rhombohedral lanthanum gold oxide LaAuO₂ [R3̄m, no. 166] by GW (G0W0@r2SCAN) -> calculated smallest valence-to-conduction band gap at the same k-point 3.725 eV